Calculated properties

ordered Mg₀.₄Cd₀.₆S (No. 44), +2% (100) biaxial strain by DFT-PBEsol -> lowest zone-center optical phonon frequency (negative if imaginary) 43.30 1/cm, one-third of the trace of the high-frequency dielectric tensor 5.311, static refractive index n(0) averaged over directions 2.305
Sn₂Ru (No. 140) by DFT-PBEsol -> lowest zone-center optical phonon frequency (negative if imaginary) 78.48 1/cm
ordered Ga₀.₅Al₁.₅PBi (No. 160) by MACE-MPA-0 (machine-learned potential) -> lowest zone-center optical phonon frequency (negative if imaginary) 34.16 1/cm
Pd₄Mn₄Ge (No. 139) by DFT-PBEsol (remark: not the ground state) -> lowest zone-center optical phonon frequency (negative if imaginary) 102.3 1/cm
RbBr₃ (No. 2) by PET-OMAD-S (machine-learned potential) -> lowest zone-center optical phonon frequency (negative if imaginary) 21.43 1/cm
MgZnRb2F6 (Fm-3m) by vdW-DF3-opt1 -> lowest zone-center optical phonon frequency (negative if imaginary) 110.5 1/cm
Pd₅CuTi₂ (No. 139), -1.2% (001) biaxial strain by EAM (force field) -> lowest zone-center optical phonon frequency (negative if imaginary) 49.63 1/cm
RbScSe2 (R-3m) by DFT-PBEsol -> lowest zone-center optical phonon frequency (negative if imaginary) 77.17 1/cm, one-third of the trace of the high-frequency dielectric tensor 6.734, static refractive index n(0) averaged over directions 2.595
ZnCuAs (No. 186) by SOGGA -> lowest zone-center optical phonon frequency (negative if imaginary) 19.40 1/cm
TlCdSbTe (No. 160) by DFT (r2SCAN) -> lowest zone-center optical phonon frequency (negative if imaginary) 25.73 1/cm
MoCrLa₂O₈ (No. 5), uniaxial strain ∥ [001]: +3%, transverse dimensions constant by SevenNet-0 (machine-learned potential) -> lowest zone-center optical phonon frequency (negative if imaginary) 26.31 1/cm
ordered Mg₀.₅Hg₀.₂₅Zn₀.₂₅Te (No. 115) by DFT (r2SCAN) -> lowest zone-center optical phonon frequency (negative if imaginary) 23.71 1/cm, orientation-averaged phonon thermal conductivity at 300 K 1.909 W/(m·K), 300 K lattice thermal conductivity (LTC) transverse to the c axis 2.374 W/(m·K), phonon thermal conductivity along the c-axis at 300 K 0.980 W/(m·K), mean phonon thermal conductivity κph at 300 K, excluding phonon-isotope scattering 1.954 W/(m·K)